crystal & case & functional & remark & result \\
\hline
the reaction CCHCHCHC* → CHCHCHC* + C* on Ni/Si-terminated NiSi(010) (axes b < a < c) & - & rev-vdW-DF2 & this method missed its lab check; the surface itself rearranges & Ea from the adsorbed reactant 1.56 eV \\
[WO(OH)3(H2O)2] (solvent: water) & spin doublet, distorted octahedral coordination & B3LYP-D4/C-PCM with no outer waters & - & length of the O–H bond to the most positive H atom 0.973 Å; zero-point energy 240.3 kJ mol⁻¹; CN_W 6 \\